{"formula": "dissociation of adsorbed HCOOH into HCOO* and H* on Ir(111) bearing 1.9 hexafluoroacetylacetonate per nm²", "case": "1.61 nm² cell, hfac: hexafluoroacetylacetonate", "xc": "harmonic transition-state theory on RPBE//rev-vdW-DF2", "remark": "any barrier to entering the layer is left out", "log10 of the reaction probability per collision from the gas (300 °C, if the layer doesn't block it)": -8.9}